crystal; space group; case; functional; result
CoPt2Cu2; P-3m1; +2.4% uniaxial strain along [0001]; EAM (force field); "energy relative to the unstrained cell 3.822 meV/atom; uniaxial stress, positive in tension 3.932 GPa"
cubic Mo1 Ni7; No. 225; -4.5% biaxial strain in the (001) plane; EAM (force field); "energy relative to the unstrained cell 29.32 meV/atom; mean in-plane stress, positive in tension -10.41 GPa"